Crystal & Space group & Case & Functional & Remark & Result \\
\hline
gas-phase dissociation AlF3(thf) → AlF3 + THF & - & thf: tetrahydrofuran & B2GP-PLYP-D3(BJ)//ωB97X-D3(BJ) & not checked against measurements & bond dissociation energy at 0 K 1.69 eV \\
the reaction Al(CH3)3I* + MoI3* → Al(CH3)2I* + Mo(CH3)I3* on Mo(110) & - & - & r²SCAN+rVV10//rev-vdW-DF2 & the same calculation in rev-vdW-DF2 missed its lab check; an adsorbate has partly split; a pose with a barely broken bond is lower; a bond is so stretched that an adsorbate may be little more than its pieces; close to its periodic image, so may depend on the cell's size; the barrier may be far too high, as the path may not begin at the reactant's lowest pose; only an estimate, as no saddle converged; a reactant or product has no intact minimum & activation barrier from the separately adsorbed reactants 0.62 eV \\
low-density amorphous structure of InGaZnO₄ at 4.75 grams per cubic centimetre & - & O atom (bonded to 2 In and 1 Ga at 1.85 to 2.30 Å), defect-free, melt-quenched sample 3 & LAK on r²SCAN geometries & such values missed their lab check; a learned potential made the glass & quadrupole coupling C_Q of ¹⁷O 4.49 MHz \\
a free-standing (110) film of 4 cation layers cut from α-PbO2-type (Pbcn) GeO2 & - & indexed on a 4.3 × 5.3 × 4.8 Å cell, bare & LDA on r²SCAN+rVV10 geometries & not checked against measurements & surface energy (mean of both faces) 1.53 J/m2; energy relative to the bulk rutile (P42/mnm) phase 482.5 meV per cation; energy of the crystal that it was cut from relative to the bulk rutile (P42/mnm) phase 91.3 meV per cation; magnitude of the difference between its faces' vacuum levels 0.01 eV \\
SiClF* on the Si-terminated RhSi(011) surface (MnP structure type, axes b < a < c) & - & - & rev-vdW-DF2 & this method missed its lab check & formation energy (against HF(g), SiH4(g), HCl(g) and H2(g)) -3.23 eV \\
α-AlF₃(011̄2) decorated with a single added AlF₃ unit & - & reaction Al(CH3)* + 2 F* → AlF2(CH3)(g) at the added Al atom (originally bonded to 5 F), cell area 1.92 nm² & HSE06-D3(BJ)//r²SCAN+rVV10 & not checked against measurements & desorption energy of the etch product 3.11 eV \\
bare TiN(100) & - & N atom (bonded to 2 C and Zr) of intact adsorbed Zr(NMe2)4, coverage 0.86 per nm² & r²SCAN on r²SCAN+rVV10 geometries & - & Bader charge of N (ground state) -1.27 e \\
non-polar orthorhombic (Pbcn) HfO2 with Ce on 9.38% of the cation sites & - & stress-free, one quasi-random Hf29Ce3O64 cell & HSE06 on r²SCAN+rVV10 geometries & not checked against measurements & highest filled level relative to the polar Pca21 phase's (aligned at the anions) -0.34 eV; lowest empty level relative to the polar Pca21 phase's (aligned at the anions) -0.23 eV \\
bare Ru(0001) versus amorphous SiO2 with 4.1 OH per nm² & - & initial uptake of (1-ethyl-1,4-cyclohexadiene)(ethylbenzene)ruthenium after the inhibitor acetic acid (100 Pa; a full layer wherever it stays), precursor at 10 Pa & transition-state theory on r²SCAN+rVV10 (no better than guessing on published processes) & this method missed its lab check on sticking probabilities; first steps on ideal surfaces, not a film's selectivity; one patch of a glass that a learned potential made; the reference surface relaxed to a lower form; the slab has a lower form; this approach missed its lab check on selectivity; uptake on Ru(0001) is rough; uptake on SiO2 is rough & log10 of the uptake rate on Ru(0001) over that on SiO2 (150 °C) -10.7; log10 of the uptake rate on Ru(0001) over that on SiO2 (250 °C) -9.3 \\
the reaction SiF2CH3* → CH3* + SiF2* on Si-terminated TaSi2(10-12) & - & - & r²SCAN+rVV10//rev-vdW-DF2 & the same calculation in rev-vdW-DF2 missed its lab check & activation barrier from the adsorbed reactant 0.67 eV \\
Ni & - & Re on a lattice site (Re_Ni) & RPBE & this method missed its lab check & change in formation energy at a hydrostatic volume change of -1.5% 69 meV; change in formation energy at a hydrostatic volume change of +1.5% -63 meV; change in formation energy at -2% biaxial strain in the (111) plane 144 meV; change in formation energy at +2% biaxial strain in the (111) plane -105 meV; change in formation energy at -1% strain under uniaxial stress along [100] 13 meV; change in formation energy at +1% strain under uniaxial stress along [100] -12 meV \\
4H-SiC & - & substitutional N impurity at the C site paired with a Si monovacancy (N_C–V_Si), 4H polytype, charge -2, spin 1/2, on the hexagonal site of C and the quasi-cubic site of Si, about C1 symmetry, nucleus: C with 3 Si at 1.78 Å, 3.38 Å from the atom with the most spin & HSE06 hybrid DFT & - & principal ¹³C hyperfine value (smallest in size) 9.91 MHz; principal ¹³C hyperfine value (middle in size) 10.0 MHz; principal ¹³C hyperfine value (largest in size) 26.9 MHz; core-polarization part of the isotropic ¹³C hyperfine coupling -6.05 MHz \\
AlN & P6₃mc & γ-line for a rigid shift of 1/3[11̄00] on the (0001) plane, glide set, free-hole concentration of 2×10²⁰ cm⁻³ & PBEsol on r²SCAN geometries & not checked against measurements & unstable stacking fault energy (relaxed only along the normal) 2265 mJ/m²; fault energy after the whole slip (relaxed only along the normal) 192 mJ/m² \\
amorphous HfO₂ with 6.7 OH per 100 Å² of surface & - & reaction APTES → C9H22NO3Si* + H* (by N-H scission; APTES = (3-aminopropyl)triethoxysilane), 1.19 nm² supercell, gas pressure 10 Pa & transition-state theory on rev-vdW-DF2//r²SCAN+rVV10 & this method missed its lab check on sticking probabilities; a by-product's leaving isn't counted; a higher saddle may lie on the way; an unconfirmed saddle; one patch of a glass that a learned potential made; the product can fall back, so it assumes a further step that takes 1 s; with estimated vibrations & log10 of the net rate per site in s⁻¹, ignoring competing reactions (150 °C) -11.1; log10 of the net rate per site in s⁻¹, ignoring competing reactions (250 °C) -10.1; log10 of the net rate per site in s⁻¹, ignoring competing reactions (350 °C) -11.2; log10 of the net rate per site in s⁻¹, ignoring competing reactions (450 °C) -12.0 \\
H₃PO₄-induced splitting of Si(CH₃)₂(NH₂)-NHSiH₃ (SiCN model cluster) at its Si–N bond under aqueous conditions & - & 1 M etchant, 3 more waters treated explicitly, associative channel & ωB97M-V/SMD//B3LYP-D4 & this method missed its lab check; the change with temperature is unreliable; ωB97M-V's Si-N barriers are far below those from measured etch rates & Gibbs energy barrier at 80 °C (largest rise from the reactants or any minimum reached first) 29.3 kJ/mol; log10 of the Eyring rate per bond in s⁻¹ (80 °C, 1 mol/L of etchant) 8.5; Gibbs energy barrier at 160 °C (largest rise from the reactants or any minimum reached first) 41.9 kJ/mol; log10 of the Eyring rate per bond in s⁻¹ (160 °C, 1 mol/L of etchant) 7.9 \\
diamond cubic Si & Fd-3m & interstitial Cu, charge +1, no free-carrier scattering, 1e20 defects/cm³ & r²SCAN + T-matrix and Boltzmann transport & this method missed its lab check on dopants that give free carriers; rough, as an atom is too loosely held to be harmonic & lattice thermal conductivity at 300 K (with only the defect's force-constant change, as if it had no mass) 121 W/(m K) \\